Task: estimate the harmonic transition-state theory on rev-vdW-DF2 result for Ru(CH₃CH(CH₂)CH₃)Cl₃* + H* → RuCl₃* + CH₃CH(CH₃)CH₃* on the Al/Ru-terminated RuAl(110) surface (remark: this method missed its lab check on barriers).
Answer: 200 °C forward rate constant per site at unit coverages, log10(k/s⁻¹) 2.9, 300 °C forward rate constant per site at unit coverages, log10(k/s⁻¹) 4.8, 400 °C forward rate constant per site at unit coverages, log10(k/s⁻¹) 6.1 and base-10 logarithm of the per-site reverse rate constant in s⁻¹ at 300 °C and unit coverages 8.6

Q: What does harmonic transition-state theory on RPBE//rev-vdW-DF2 give for the reaction Mo((CH₃)₃CN)2(N(CH₃)₂)2* → Mo((CH₃)₃CN)2(CH₃NCH₂)(N(CH₃)₂)* + H* on Mo(110) precovered with 14.3 Zn per nm² (surface cell area 1.75 nm²) (remark: may be too fast, as any rise to the separated fragments isn't counted; the reactant is unbound in this method, so this means little)?
A: The base-10 logarithm of the forward reaction rate constant in s⁻¹ at 200 °C is 1.8, the base-10 logarithm of the forward reaction rate constant in s⁻¹ at 300 °C is 4.0 and the base-10 logarithm of the forward reaction rate constant in s⁻¹ at 400 °C is 5.6.

Q: What does harmonic transition-state theory on r2SCAN+rVV10//rev-vdW-DF2 give for the elementary step RuF₅* → RuF₄* + F* on CO-covered Ru(0001) with 7.9 preadsorbed CO per nm² (surface cell area 1.02 nm²) (remark: the same calculation in rev-vdW-DF2 missed its lab check on clean surfaces' barriers; may be too fast, as any rise to the separated fragments isn't counted)?
A: The base-10 logarithm of the forward reaction rate constant in s⁻¹ at 200 °C is 12.5, the base-10 logarithm of the forward reaction rate constant in s⁻¹ at 300 °C is 12.6, the base-10 logarithm of the forward reaction rate constant in s⁻¹ at 400 °C is 12.8 and the common logarithm of the reaction probability per surface collision from the gas phase at 300 °C, layer blocking not included is 0.0.

Q: What does harmonic transition-state theory on optB88-vdW//rev-vdW-DF2 give for F loss from NbF₅* to give NbF₄* and F* on the Si-terminated (101̄2) facet of NbSi₂ already carrying 5.2 I adatoms per nm² (surface cell area 1.53 nm²) (remark: the same calculation in rev-vdW-DF2 missed its lab check on clean surfaces' barriers; the saddle is mainly another motion than the bond's breaking; may be too fast, as any rise to the separated fragments isn't counted)?
A: The base-10 logarithm of the forward reaction rate constant in s⁻¹ at 200 °C is 7.8, the base-10 logarithm of the forward reaction rate constant in s⁻¹ at 300 °C is 8.6 and the base-10 logarithm of the forward reaction rate constant in s⁻¹ at 400 °C is 9.1.

Q: What does harmonic transition-state theory on RPBE//rev-vdW-DF2 give for the dissociation step CHCHCHCCCH(a) → CHCHCHCC(a) + CH(a) on the Si-terminated (101̄1) slab of hexagonal MoSi₂?
A: The base-10 logarithm of the forward reaction rate constant in s⁻¹ at 200 °C is -2.7, the base-10 logarithm of the forward reaction rate constant in s⁻¹ at 300 °C is 0.1 and the base-10 logarithm of the forward reaction rate constant in s⁻¹ at 400 °C is 2.2.

Task: estimate the harmonic transition-state theory on RPBE//rev-vdW-DF2 result for cyclo[CH(O)CHCHCH₂CHCH]_ads → cyclo[CH(O)CHCHCHCHCH]_ads + H_ads at the iridium (100) surface.
Answer: base-10 logarithm of the forward reaction rate constant in s⁻¹ at 200 °C 6.9, base-10 logarithm of the forward reaction rate constant in s⁻¹ at 300 °C 8.0, base-10 logarithm of the forward reaction rate constant in s⁻¹ at 400 °C 8.9 and base-10 logarithm of the per-site reverse rate constant in s⁻¹ at 300 °C and unit coverages 4.3

Q: What does harmonic transition-state theory on optB88-vdW//rev-vdW-DF2 give for the reaction Al(N(CH3)3)* → Al* + N(CH3)3* on Rh(111) precovered with 9.9 AlCl per nm² (surface cell area 1.01 nm²) (remark: the same calculation in rev-vdW-DF2 missed its lab check on clean surfaces' barriers; the surface itself rearranges; the layer rearranges into a higher form than its reference, and a lower one may exist; an adsorbed state may be short-lived; the saddle has no imaginary mode on a rigid slab)?
A: The base-10 logarithm of the forward reaction rate constant in s⁻¹ at 200 °C is 6.7, the base-10 logarithm of the forward reaction rate constant in s⁻¹ at 300 °C is 7.9 and the base-10 logarithm of the forward reaction rate constant in s⁻¹ at 400 °C is 8.7.

Task: estimate the harmonic transition-state theory on r2SCAN+rVV10//rev-vdW-DF2 result for CH₄(ads) → CH₃(ads) + H(ads) over CH₃-precovered (7.9 per nm²) Al/Rh-terminated RhAl(110) (surface cell area 1.01 nm²) (remark: the same calculation in rev-vdW-DF2 missed its lab check on clean surfaces' barriers).
Answer: base-10 logarithm of the forward reaction rate constant in s⁻¹ at 200 °C -7.9, base-10 logarithm of the forward reaction rate constant in s⁻¹ at 300 °C -4.9, base-10 logarithm of the forward reaction rate constant in s⁻¹ at 400 °C -2.7, base-10 logarithm of the per-site reverse rate constant in s⁻¹ at 300 °C and unit coverages 6.7 and common logarithm of the reaction probability per surface collision from the gas phase at 300 °C, layer blocking not included -16.3

Task: estimate the harmonic transition-state theory on RPBE//rev-vdW-DF2 result for the dissociation of adsorbed Al(N(CH₃)₂)F into adsorbed Al(N(CH₃)₂) and adsorbed F on the Al-terminated Ni₂Al₃(101̄1) surface.
Answer: base-10 logarithm of the forward reaction rate constant in s⁻¹ at 200 °C 3.4, base-10 logarithm of the forward reaction rate constant in s⁻¹ at 300 °C 4.9, base-10 logarithm of the forward reaction rate constant in s⁻¹ at 400 °C 6.0 and base-10 logarithm of the per-site reverse rate constant in s⁻¹ at 300 °C and unit coverages 6.6

Q: What does harmonic transition-state theory on RPBE//rev-vdW-DF2 give for the surface reaction CH₃CH₂OH(ads) + F(ads) → CH₃CH₂O(ads) + HF(ads) on Pt(111) (remark: a lower minimum lies just before the saddle)?
A: The 200 °C forward rate constant per site at unit coverages, log10(k/s⁻¹) is 12.5, the 300 °C forward rate constant per site at unit coverages, log10(k/s⁻¹) is 12.3 and the 400 °C forward rate constant per site at unit coverages, log10(k/s⁻¹) is 12.2.

Q: What does harmonic transition-state theory on rev-vdW-DF2 give for the elementary step AlH(CH₂CHCH₂)* + * → AlH* + CH₂CHCH₂* on Al-terminated NiAl(100) (remark: this method missed its lab check on barriers; no saddle, as the path falls straight to the products)?
A: The base-10 logarithm of the forward reaction rate constant in s⁻¹ at 200 °C is 12.6, the base-10 logarithm of the forward reaction rate constant in s⁻¹ at 300 °C is 12.7, the base-10 logarithm of the forward reaction rate constant in s⁻¹ at 400 °C is 12.7 and the base-10 logarithm of the per-site reverse rate constant in s⁻¹ at 300 °C and unit coverages is 5.8.

Q: What does harmonic transition-state theory on RPBE//rev-vdW-DF2 give for HfNF₃* + H* → HfNF₂* + HF* on HfN(100) (Hf/N termination) (remark: a much lower path may exist; the saddle is mainly another motion than the bond's breaking; a reactant or product has no intact minimum)?
A: The 200 °C forward rate constant per site at unit coverages, log10(k/s⁻¹) is -19.4, the 300 °C forward rate constant per site at unit coverages, log10(k/s⁻¹) is -13.5 and the 400 °C forward rate constant per site at unit coverages, log10(k/s⁻¹) is -9.3.

Q: What does harmonic transition-state theory on optB88-vdW//rev-vdW-DF2 give for the reaction SiI₂N(C(CH₃)(NCH₃))(CH₃)* → SiIN(C(CH₃)(NCH₃))(CH₃)* + I* on Ni/Si-terminated NiSi(010) (axes b < a < c) (remark: the same calculation in rev-vdW-DF2 missed its lab check on barriers)?
A: The base-10 logarithm of the forward reaction rate constant in s⁻¹ at 200 °C is 12.1, the base-10 logarithm of the forward reaction rate constant in s⁻¹ at 300 °C is 12.2, the base-10 logarithm of the forward reaction rate constant in s⁻¹ at 400 °C is 12.2 and the base-10 logarithm of the per-site reverse rate constant in s⁻¹ at 300 °C and unit coverages is 6.9.

Q: What does harmonic transition-state theory on r2SCAN+rVV10//rev-vdW-DF2 give for the reaction Co(EtCp)2* → Co(cyclo[C(CHCH3)CHCHCHCH])(EtCp)* + H* on Si-terminated CoSi2(111) precovered with 2.0 (EtCp) per nm² (surface cell area 1.49 nm²) (remark: the same calculation in rev-vdW-DF2 missed its lab check on clean surfaces' barriers; the layer rearranges into a higher form than its reference, and a lower one may exist; the search may have missed a lower arrangement of the layer; may be too fast, as any rise to the separated fragments isn't counted)?
A: The base-10 logarithm of the forward reaction rate constant in s⁻¹ at 200 °C is -3.0, the base-10 logarithm of the forward reaction rate constant in s⁻¹ at 300 °C is -0.3, the base-10 logarithm of the forward reaction rate constant in s⁻¹ at 400 °C is 1.6 and the common logarithm of the reaction probability per surface collision from the gas phase at 300 °C, layer blocking not included is -11.2.

Q: What does harmonic transition-state theory on RPBE//rev-vdW-DF2 give for the reaction Cu(P(CH3)3)(acac)* → Cu(acac)* + P(CH3)3* on Al-terminated θ-CuAl2(001) precovered with 16.4 H per nm² (1.83 nm² cell, acac: acetylacetonate) (remark: the surface itself rearranges; a bond is so stretched that an adsorbate may be little more than its pieces; the layer rearranges into a higher form than its reference, and a lower one may exist; an adsorbed state may be short-lived; it may split as it lands; the saddle has no imaginary mode on a rigid slab; may include a further rebuilding of the surface; may be too fast, as any rise to the separated fragments isn't counted; the reactant is unbound in this method, so this means little)?
A: The base-10 logarithm of the forward reaction rate constant in s⁻¹ at 200 °C is 0.6, the base-10 logarithm of the forward reaction rate constant in s⁻¹ at 300 °C is 2.6 and the base-10 logarithm of the forward reaction rate constant in s⁻¹ at 400 °C is 4.0.

Task: estimate the harmonic transition-state theory on optB88-vdW//rev-vdW-DF2 result for cleavage of AlH₃F* into AlH₂F* + H* on a D0₂₃ ZrAl₃(110) slab terminated by Al (remark: the same calculation in rev-vdW-DF2 missed its lab check on barriers; the saddle is mainly another motion than the bond's breaking).
Answer: base-10 logarithm of the forward reaction rate constant in s⁻¹ at 200 °C 12.2, base-10 logarithm of the forward reaction rate constant in s⁻¹ at 300 °C 12.3, base-10 logarithm of the forward reaction rate constant in s⁻¹ at 400 °C 12.4 and base-10 logarithm of the per-site reverse rate constant in s⁻¹ at 300 °C and unit coverages 9.6

Task: estimate the harmonic transition-state theory on rev-vdW-DF2 result for the reaction AlH2(dmap)* → AlH2* + dmap* on Al/Cu-terminated η2-CuAl(001) (axes b < c < a) (dmap: 1-dimethylamino-2-propoxide) (remark: this method missed its lab check on barriers).
Answer: base-10 logarithm of the forward reaction rate constant in s⁻¹ at 200 °C -4.4, base-10 logarithm of the forward reaction rate constant in s⁻¹ at 300 °C -1.1, base-10 logarithm of the forward reaction rate constant in s⁻¹ at 400 °C 1.1, base-10 logarithm of the per-site reverse rate constant in s⁻¹ at 300 °C and unit coverages 3.3 and reactive sticking coefficient at 300 °C (log10) 0.0

Q: What does harmonic transition-state theory on r2SCAN+rVV10//rev-vdW-DF2 give for the reaction SiI2OCH3* → SiIOCH3* + I* on Si-terminated ZrSi2(021) (axes c < a < b) (remark: the same calculation in rev-vdW-DF2 missed its lab check on barriers)?
A: The base-10 logarithm of the forward reaction rate constant in s⁻¹ at 200 °C is 10.8, the base-10 logarithm of the forward reaction rate constant in s⁻¹ at 300 °C is 11.2, the base-10 logarithm of the forward reaction rate constant in s⁻¹ at 400 °C is 11.5 and the base-10 logarithm of the per-site reverse rate constant in s⁻¹ at 300 °C and unit coverages is 4.0.

Q: What does harmonic transition-state theory on rev-vdW-DF2 give for the elementary step SiFI* → SiF* + I* on the Si-terminated (210) surface of HfSi (cell with b < c < a) (remark: this method missed its lab check on barriers)?
A: The base-10 logarithm of the forward reaction rate constant in s⁻¹ at 200 °C is 9.0, the base-10 logarithm of the forward reaction rate constant in s⁻¹ at 300 °C is 9.7, the base-10 logarithm of the forward reaction rate constant in s⁻¹ at 400 °C is 10.2 and the base-10 logarithm of the per-site reverse rate constant in s⁻¹ at 300 °C and unit coverages is 9.5.

Q: What does harmonic transition-state theory on r2SCAN+rVV10//rev-vdW-DF2 give for the reaction Mo(NH3)(PF3)* → Mo(NH3)* + PF3* on Mo/N-terminated β-Mo2N(001) (remark: the same calculation in rev-vdW-DF2 missed its lab check on barriers; only an estimate, as no saddle converged)?
A: The base-10 logarithm of the forward reaction rate constant in s⁻¹ at 200 °C is 12.1, the base-10 logarithm of the forward reaction rate constant in s⁻¹ at 300 °C is 12.1, the base-10 logarithm of the forward reaction rate constant in s⁻¹ at 400 °C is 12.1 and the base-10 logarithm of the per-site reverse rate constant in s⁻¹ at 300 °C and unit coverages is 10.4.

Task: estimate the harmonic transition-state theory on rev-vdW-DF2 result for the reaction MoF6* + SiI3* → MoF5* + SiFI3* on Si-terminated Mo5Si3(110) (remark: this method missed its lab check on barriers; the path may rise further; a much lower path may exist; only an estimate, as no saddle converged; further bonds break past the saddle).
Answer: 200 °C forward rate constant per site at unit coverages, log10(k/s⁻¹) 0.9, 300 °C forward rate constant per site at unit coverages, log10(k/s⁻¹) 3.0, 400 °C forward rate constant per site at unit coverages, log10(k/s⁻¹) 4.5 and base-10 logarithm of the per-site reverse rate constant in s⁻¹ at 300 °C and unit coverages 2.4

Q: What does harmonic transition-state theory on optB88-vdW//rev-vdW-DF2 give for the reaction SiH2I2* → SiHI2* + H* on Si-terminated PtSi(011) (axes b < a < c) precovered with 3.8 CH3 per nm² (surface cell area 1.58 nm²) (remark: the same calculation in rev-vdW-DF2 missed its lab check on clean surfaces' barriers)?
A: The base-10 logarithm of the forward reaction rate constant in s⁻¹ at 200 °C is 9.7, the base-10 logarithm of the forward reaction rate constant in s⁻¹ at 300 °C is 10.1, the base-10 logarithm of the forward reaction rate constant in s⁻¹ at 400 °C is 10.4 and the base-10 logarithm of the per-site reverse rate constant in s⁻¹ at 300 °C and unit coverages is -0.8.

Task: estimate the harmonic transition-state theory on r2SCAN+rVV10//rev-vdW-DF2 result for H loss from H₂O* to give OH* and H* on the Si-terminated (110) facet of Mo₃Si already carrying 17.7 O adatoms per nm² (surface cell area 1.35 nm²) (remark: the same calculation in rev-vdW-DF2 missed its lab check on clean surfaces' barriers; the surface itself rearranges; the layer rearranges into a lower form than its reference; the layer has a lower arrangement that the search missed; the barrier may be far too high, as the path may not begin at the reactant's lowest pose; counts from the reactant's rearranged layer; the top may be too high, as its layer is in a higher form than the reactant's; may include a further rebuilding of the surface; only an estimate, as no saddle converged; may be too fast, as any rise to the separated fragments isn't counted).
Answer: base-10 logarithm of the forward reaction rate constant in s⁻¹ at 200 °C -16.7, base-10 logarithm of the forward reaction rate constant in s⁻¹ at 300 °C -11.5 and base-10 logarithm of the forward reaction rate constant in s⁻¹ at 400 °C -7.9